DFT results

When Ta$_{5}$Te$_{8}$ (C2/m) is calculated with r²SCAN+rVV10, the electrons per atom (filled shells, Ta 5d) is 4.1, the band centre from the Fermi level (filled shells, Ta 5d) is -2.53 eV, the electrons per atom (filled shells, Te 5s) is 1.8, the band centre from the Fermi level (filled shells, Te 5s) is -11.80 eV, the electrons per atom (filled shells, Te 5p) is 4.3 and the band centre from the Fermi level (filled shells, Te 5p) is -3.49 eV.

We ran r2SCAN on Y$_{5}$RuIn$_{4}$ (P4/mmm) and found that its electrons per atom (filled shells, In 5p) is 2.2 and its band centre from the Fermi level (filled shells, In 5p) is -2.15 eV.

We ran r2SCAN on TiMo$_{2}$Ga$_{2}$ (P4/mbm) and found that its electrons per atom (filled shells, Ti 3d) is 2.7, its band centre from the Fermi level (filled shells, Ti 3d) is -1.84 eV, its electrons per atom (filled shells, Mo 4d) is 5.5, its band centre from the Fermi level (filled shells, Mo 4d) is -2.28 eV, its electrons per atom (filled shells, Ga 4s) is 1.0 and its band centre from the Fermi level (filled shells, Ga 4s) is -7.58 eV.

We ran r²SCAN+U on Ac$_{3}$Ni$_{2}$MnO$_{9}$ (P$\bar{3}$m1) and found that its electrons per atom (filled shells, Ac 5f) is 0.4, its band centre from the Fermi level (filled shells, Ac 5f) is -3.14 eV, its electrons per atom (filled shells, O 2p) is 4.9 and its band centre from the Fermi level (filled shells, O 2p) is -3.06 eV.

When K$_{3}$Cu$_{2}$ZnF$_{9}$ (C2) is calculated with r²SCAN+U, the electrons per atom (filled shells, F 2p) is 5.8 and the band centre from the valence band top (filled shells, F 2p) is -2.97 eV.

When Cu$_{2}$Te$_{2}$O$_{5}$Cl$_{2}$ (P$\bar{4}$) is calculated with r²SCAN+U, the electrons per atom (filled shells, Cl 3p) is 5.6, the band centre from the valence band top (filled shells, Cl 3p) is -1.38 eV, the electrons per atom (filled shells, O 2p) is 5.0 and the band centre from the valence band top (filled shells, O 2p) is -3.27 eV.

When ordered Ba$_{0.5}$Sr$_{0.5}$Si$_{2}$ (C222$_{1}$) is calculated with r2SCAN, the electrons per atom (filled shells, Ba 5p) is 6.0, the band centre from the Fermi level (filled shells, Ba 5p) is -14.01 eV, the electrons per atom (filled shells, Si 3p) is 3.3 and the band centre from the Fermi level (filled shells, Si 3p) is -3.47 eV.

We ran r²SCAN+rVV10 on C$_{3}$H$_{8}$NNaO$_{6}$S (P2$_{1}$/c) and found that its electrons per atom (filled shells, H 1s) is 0.5, its band centre from the valence band top (filled shells, H 1s) is -6.09 eV, its electrons per atom (filled shells, S 3p) is 1.5 and its band centre from the valence band top (filled shells, S 3p) is -6.41 eV.

We ran r2SCAN on ScZrB24 (R-3m) and found that its electrons per atom (filled shells, Sc 3d) is 1.6, its band centre from the Fermi level (filled shells, Sc 3d) is -3.66 eV, its electrons per atom (filled shells, Zr 4d) is 2.6, its band centre from the Fermi level (filled shells, Zr 4d) is -4.06 eV, its electrons per atom (filled shells, B 2p) is 2.4 and its band centre from the Fermi level (filled shells, B 2p) is -5.54 eV.

We ran r2SCAN on BaPt5 (P6/mmm) and found that its electrons per atom (filled shells, Ba 5p) is 6.0, its band centre from the Fermi level (filled shells, Ba 5p) is -12.53 eV, its electrons per atom (filled shells, Pt 5d) is 9.0 and its band centre from the Fermi level (filled shells, Pt 5d) is -2.98 eV.

We ran r2SCAN on TiVGa$_{2}$ (P4/mmm) and found that its electrons per atom (filled shells, Ga 4p) is 2.4 and its band centre from the Fermi level (filled shells, Ga 4p) is -3.60 eV.

We ran r2SCAN on Ca$_{3}$PdGa$_{2}$ (Pnma) and found that its electrons per atom (filled shells, Pd 4d) is 9.5, its band centre from the Fermi level (filled shells, Pd 4d) is -3.29 eV, its electrons per atom (filled shells, Ga 4s) is 1.6, its band centre from the Fermi level (filled shells, Ga 4s) is -5.99 eV, its electrons per atom (filled shells, Ga 4p) is 2.9 and its band centre from the Fermi level (filled shells, Ga 4p) is -1.47 eV.

We ran r2SCAN on LiHfCoSn (F$\bar{4}$3m) and found that its electrons per atom (filled shells, Hf 5d) is 3.3, its band centre from the valence band top (filled shells, Hf 5d) is -1.85 eV, its electrons per atom (filled shells, Co 3d) is 8.0, its band centre from the valence band top (filled shells, Co 3d) is -1.17 eV, its electrons per atom (filled shells, Sn 5s) is 1.2 and its band centre from the valence band top (filled shells, Sn 5s) is -8.10 eV.

When CoRh2Ga8 (C2/m) is calculated with r2SCAN, the electrons per atom (filled shells, Co 3d) is 8.0, the band centre from the Fermi level (filled shells, Co 3d) is -1.73 eV, the electrons per atom (filled shells, Rh 4d) is 8.4, the band centre from the Fermi level (filled shells, Rh 4d) is -2.90 eV, the electrons per atom (filled shells, Ga 4s) is 1.0 and the band centre from the Fermi level (filled shells, Ga 4s) is -6.74 eV.

When Pd$_{4}$AuSn (C2/m) is calculated with r2SCAN, the electrons per atom (filled shells, Pd 4d) is 9.4, the band centre from the Fermi level (filled shells, Pd 4d) is -2.56 eV, the electrons per atom (filled shells, Au 5d) is 9.7, the band centre from the Fermi level (filled shells, Au 5d) is -4.46 eV, the electrons per atom (filled shells, Sn 5s) is 1.4 and the band centre from the Fermi level (filled shells, Sn 5s) is -8.14 eV.

When AgInSe2 (R3m) is calculated with r²SCAN+rVV10, the electrons per atom (filled shells, Ag 4d) is 9.8, the band centre from the Fermi level (filled shells, Ag 4d) is -3.89 eV, the electrons per atom (filled shells, In 5s) is 1.1, the band centre from the Fermi level (filled shells, In 5s) is -6.81 eV, the electrons per atom (filled shells, In 5p) is 1.5 and the electrons per atom (filled shells, Se 4p) is 4.6.

We ran r2SCAN on B19 TiAu martensite and found that its electrons per atom (filled shells, Ti 3d) is 2.9, its band centre from the Fermi level (filled shells, Ti 3d) is -1.56 eV, its electrons per atom (filled shells, Au 5d) is 9.6 and its band centre from the Fermi level (filled shells, Au 5d) is -5.15 eV.

We ran r²SCAN+U on Cu2VO3(PO4) (Cm) and found that its electrons per atom (filled shells, O 2p) is 5.0 and its band centre from the valence band top (filled shells, O 2p) is -2.84 eV.

When HfTi$_{2}$AlN (Cmcm) is calculated with r2SCAN, the electrons per atom (filled shells, Hf 5d) is 2.9, the band centre from the Fermi level (filled shells, Hf 5d) is -2.36 eV, the electrons per atom (filled shells, Ti 3d) is 2.8, the band centre from the Fermi level (filled shells, Ti 3d) is -1.84 eV, the electrons per atom (filled shells, Al 3p) is 2.5 and the band centre from the Fermi level (filled shells, Al 3p) is -2.39 eV.

We ran r²SCAN+rVV10 on MoTe3SeBr (P-1) and found that its electrons per atom (filled shells, Mo 4d) is 5.3, its band centre from the valence band top (filled shells, Mo 4d) is -2.45 eV, its electrons per atom (filled shells, Te 5s) is 1.9, its band centre from the valence band top (filled shells, Te 5s) is -11.09 eV, its electrons per atom (filled shells, Te 5p) is 3.9 and its band centre from the valence band top (filled shells, Te 5p) is -3.04 eV.

We ran r2SCAN on Y$_{2}$MnAl$_{3}$ (R$\bar{3}$m) and found that its electrons per atom (filled shells, Y 4d) is 2.2, its band centre from the Fermi level (filled shells, Y 4d) is -1.88 eV, its electrons per atom (filled shells, Mn 3d) is 5.5, its band centre from the Fermi level (filled shells, Mn 3d) is -2.91 eV, its electrons per atom (filled shells, Al 3p) is 2.4 and its band centre from the Fermi level (filled shells, Al 3p) is -2.78 eV.

When ScPd2Ga (P63/mmc) is calculated with r2SCAN, the electrons per atom (filled shells, Sc 3d) is 1.6, the band centre from the Fermi level (filled shells, Sc 3d) is -2.26 eV, the electrons per atom (filled shells, Pd 4d) is 9.3, the band centre from the Fermi level (filled shells, Pd 4d) is -3.52 eV, the electrons per atom (filled shells, Ga 4s) is 1.3 and the band centre from the Fermi level (filled shells, Ga 4s) is -6.72 eV.

We ran r²SCAN+rVV10 on K$_{4}$ZrTe$_{4}$ (P4$_{2}$/nmc) and found that its electrons per atom (filled shells, K 3p) is 6.0, its band centre from the valence band top (filled shells, K 3p) is -13.56 eV, its electrons per atom (filled shells, Zr 4d) is 2.9, its electrons per atom (filled shells, Te 5s) is 1.8, its band centre from the valence band top (filled shells, Te 5s) is -9.54 eV and its electrons per atom (filled shells, Te 5p) is 4.9.

When Sr$_{3}$BCNCl$_{2}$ (Pnma) is calculated with r2SCAN, the electrons per atom (filled shells, Cl 3p) is 5.8 and the band centre from the valence band top (filled shells, Cl 3p) is -4.66 eV.

When Zr$_{4}$C$_{2}$Se (R$\bar{3}$m) is calculated with r2SCAN, the electrons per atom (filled shells, Zr 4d) is 2.9, the band centre from the Fermi level (filled shells, Zr 4d) is -2.74 eV, the electrons per atom (filled shells, C 2p) is 3.3, the band centre from the Fermi level (filled shells, C 2p) is -3.39 eV, the electrons per atom (filled shells, Se 4p) is 4.6 and the band centre from the Fermi level (filled shells, Se 4p) is -4.70 eV.

We ran r2SCAN on ScCu$_{2}$Zn$_{4}$ (I4/mmm) and found that its electrons per atom (filled shells, Sc 3d) is 2.3, its band centre from the Fermi level (filled shells, Sc 3d) is -2.06 eV, its electrons per atom (filled shells, Cu 3d) is 9.8, its band centre from the Fermi level (filled shells, Cu 3d) is -3.25 eV, its electrons per atom (filled shells, Zn 3d) is 10 and its band centre from the Fermi level (filled shells, Zn 3d) is -7.72 eV.

We ran r²SCAN+rVV10 on C$_{14}$H$_{10}$BrN$_{3}$ (Cc) and found that its electrons per atom (filled shells, C 2p) is 2.7, its band centre from the valence band top (filled shells, C 2p) is -5.57 eV, its electrons per atom (filled shells, H 1s) is 0.7, its band centre from the valence band top (filled shells, H 1s) is -6.81 eV, its electrons per atom (filled shells, N 2p) is 3.4 and its band centre from the valence band top (filled shells, N 2p) is -4.99 eV.

We ran r2SCAN on IrPdZnIn (F$\bar{4}$3m) and found that its electrons per atom (filled shells, In 5s) is 1.2, its band centre from the Fermi level (filled shells, In 5s) is -6.99 eV, its electrons per atom (filled shells, In 5p) is 2.4 and its band centre from the Fermi level (filled shells, In 5p) is -4.29 eV.

When alpha-BeCl$_{2}$ is calculated with r²SCAN+rVV10, the electrons per atom (filled shells, Cl 3p) is 5.3 and the band centre from the valence band top (filled shells, Cl 3p) is -1.75 eV.

We ran r2SCAN on Y$_{3}$Cu$_{2}$Ga$_{4}$ (C2/m) and found that its electrons per atom (filled shells, Ga 4p) is 2.4 and its band centre from the Fermi level (filled shells, Ga 4p) is -2.53 eV.

When ordered FeTe$_{0.5}$Se$_{0.5}$ (P4mm) is calculated with r²SCAN+rVV10, the electrons per atom (filled shells, Fe 3d) is 6.6, the band centre from the valence band top (filled shells, Fe 3d) is -3.42 eV, the electrons per atom (filled shells, Te 5s) is 1.9, the band centre from the valence band top (filled shells, Te 5s) is -11.59 eV, the electrons per atom (filled shells, Te 5p) is 4.5 and the band centre from the valence band top (filled shells, Te 5p) is -3.12 eV.

When Hf$_{3}$Pt$_{3}$Zn$_{2}$ (P6$_{3}$/mcm) is calculated with r2SCAN, the electrons per atom (filled shells, Hf 5d) is 3.0, the band centre from the Fermi level (filled shells, Hf 5d) is -2.74 eV, the electrons per atom (filled shells, Pt 5d) is 8.9, the band centre from the Fermi level (filled shells, Pt 5d) is -4.08 eV, the electrons per atom (filled shells, Zn 3d) is 10 and the band centre from the Fermi level (filled shells, Zn 3d) is -7.42 eV.